| formula | system | method | remark | result |
|---|---|---|---|---|
| gas-phase reaction Nb(NtBu)(OiPr)3 → Nb(NtBu)H(OiPr)2 + Me2CO | - | PBE0-D3(BJ) | not checked against measurements | ΔrH(298 K) 199.9 kJ/mol; reaction entropy ΔS$_{r}$ (298 K, 1 bar) 207 J/(mol K) |
| the product complex of the gas-phase silylation Al(CH3)2Cl + SiHCl3 → Al(SiCl3)(CH3)2 + HCl | singlet | r2SCAN-D4//ωB97X-D3(BJ) | not checked against measurements | H − H(separated reactants) at 298 K 110.5 kJ/mol |
| scission of surface-bound CH$_{3}$C into surface-bound CH$_{3}$ and a carbon adatom on the Si termination of NbSi$_{2}$(10$\bar{1}$2) | - | harmonic transition-state theory on rev-vdW-DF2 | this method missed its lab check on barriers; the surface itself rearranges | log10 of the rate constant of the forward reaction in s⁻¹ at 200 °C -8.8; log10 of the rate constant of the forward reaction in s⁻¹ at 300 °C -4.9; log10 of the rate constant of the forward reaction in s⁻¹ at 400 °C -2.2; log10 of the reverse rate constant in s⁻¹ at 300 °C, per site at unit coverages -2.6 |
| [HfCl$_{5}$(H$_{2}$O)]⁻ in aqueous solution | geometry: octahedral, multiplicity: 1 | B3LYP-D4/C-PCM with no outer waters | - | highest harmonic frequency 3811 cm-1 |
| amorphous InGaZnO$_{4}$ | Ga atom (bonded to 5 O; 3.43 Å from the defect) at an O vacancy holding two H (charge 0; as two H on metals; the missing O was bonded to 2 In, 1 Ga and 1 Zn; nearest metals Ga at 2.1 Å, In at 2.2 Å, Zn at 2.3 Å, In at 2.5 Å and Zn at 3.2 Å) | HSE06 on r2SCAN geometries | such values missed their lab check; a learned potential made the glass; the sign means little, as η is near 1 | NQCC C_Q for Ga-71 14.1 MHz |
| the reaction CC(C)O* → CCO* + C* on Ru(10-15) | - | r2SCAN+rVV10//rev-vdW-DF2 | not checked against measurements | ΔE$_{rxn}$ (species adsorbed separately) -0.67 eV |
| amorphous Ga-Zn oxide (Ga:Zn = 1:1) | O atom (bonded to 2 Ga and 2 Zn; 3.59 Å from the defect) at an O vacancy holding two H (charge +2; as one H on metal and a hydroxyl; the missing O was bonded to 2 Ga and 2 Zn; nearest metals Ga at 1.8 Å, Zn at 2.6 Å, Zn at 2.9 Å, Ga at 3.0 Å and Zn at 3.1 Å) | LAK on r2SCAN geometries | such values missed their lab check; a learned potential made the glass | oxygen-17 quadrupolar coupling C_Q -2.98 MHz |
| perovskite-phase SrTiO$_{3}$ with La occupying 1 of the Sr sites and Al occupying 1 of the Ti sites in 4 formula units | (001) epilayer, -2% biaxial strain, most stable atomic arrangement identified, sp. gr. P2 | r2SCAN+rVV10 | not checked against measurements; for one orientation of the dopants | La effective coordination number 10.8; Δr$_{max}$(La) from the ideal site 0.09 Å; ⟨Ti–X⟩ bond length 1.939 Å; shortest Ti–X bond (X = any bonded atom) 1.917 Å; Ti effective coordination number 6; Δr$_{max}$(Ti) from the ideal site 0.04 Å |
| wz-GaN with a cation-site Gd concentration of 33.3% | zero pressure, one Ga$_{32}$Gd$_{16}$N$_{48}$ SQS | r2SCAN+rVV10 | not checked against measurements | κ$_{⊥}$ (static, perpendicular to c, fixed strain) 11.98; κ$_{33}$ (static, fixed strain) 15.00 |
| TaN(001)/amorphous Al$_{2}$O$_{3}$/TaN(001) | mean line of the regular N atoms inside the electrode in a stack | r2SCAN ΔSCF | one small model of the interface; the stack has a lower, rebuilt form | N 1s CEBE (zero at E$_{F}$, scale calibrated to one measured line) 397.99 eV |
| MFM capacitor at V = 0 (film: Pca21 Hf$_{0.5}$Zr$_{0.5}$O$_{2}$ (001), both electrodes: TaN (111) with Ta termination) | 8 cation planes thick, ordered alloy, rock-salt TaN strained to fit the film, abrupt single-domain model, polarization counted from cubic fluorite, polarized from bottom to top, with one O moved from the film's outermost layer into the electrode at the top interface, one per 79 Å², neutral cell | PBEsol on r2SCAN+rVV10 geometries | not checked against measurements; an electrode reconstructed; the vacancy moved or changed its form; the defect is spread over several sites; an unfinished lab check has two electrodes in the wrong order | reaction energy for oxygen transfer from the film into the electrode 1.47 eV |
| polar orthorhombic (Pca21) HfO2 with Ce on 6.25% of the cation sites | clamped to the polar phase's (001) plane at -1% biaxial strain, in its own lowest orientation, one quasi-random Hf30Ce2O64 cell | DFT (LDA) | not checked against measurements | total energy difference with respect to the Pca2_1 ferroelectric film 0.0 meV per formula unit |
| F adsorbed on free-standing single-layer SnO | - | r2SCAN+rVV10 | such values missed their lab check | double acceptor level (1-/2-) above E$_{v}$ 4.07 eV; double acceptor level (1-/2-) below E$_{c}$ -0.65 eV; charge-state transition energy E(-1/-2) on the absolute vacuum scale -1.78 eV; transition level (1+/1-) above E$_{v}$ 1.12 eV; transition level (1+/1-) below E$_{c}$ 2.30 eV; charge-state transition energy E(+1/-1) on the absolute vacuum scale -4.73 eV |
| clean α-Al$_{2}$O$_{3}$(0001) surface | C atom (bonded to 2 H, C and Al; C-C 1.54 Å, C-Al 1.99 Å) of intact adsorbed AlEt3, areal coverage of 0.73 per square nanometer | HSE06 ΔSCF on r2SCAN+rVV10 geometries | not checked against measurements; at best metastable, as a reacted form is lower | C 1s binding energy minus that of C with bonds to 2 H, C and Al in triethylaluminium vapour -0.73 eV |
| a-InGaZnO (In:Ga:Zn = 2:1:3) | O atom (bonded to 2 In and 1 Zn; 1.88 Å from the defect) at interstitial H (charge +1; as a hydroxyl; nearest metals In at 2.3 Å, Zn at 2.5 Å, In at 2.6 Å, Zn at 3.0 Å and In at 3.1 Å) | DFT (r2SCAN) | such values missed their lab check; a learned potential made the glass | oxygen-17 quadrupolar coupling C_Q 4.06 MHz; EFG asymmetry parameter η 0.42 |
| a-InGaZnO (In:Ga:Zn = 1:1:2) | O atom (bonded to 1 In and 2 Zn; 3.10 Å from the defect) at an O vacancy holding two H (charge 0; as two H on metals; the missing O was bonded to 2 In and 2 Zn; nearest metals Zn at 1.8 Å, In at 2.2 Å, In at 2.4 Å, Zn at 3.0 Å and Ga at 3.4 Å) | DFT (r2SCAN) | such values missed their lab check; a learned potential made the glass | oxygen-17 quadrupolar coupling C_Q 4.60 MHz; EFG asymmetry parameter η 0.16 |